Computed values

We ran DFT-PBEsol on the (110) B2 TiZn surface (film thickness 10.9 Å) and found that its surface energy is 2.13 J/m².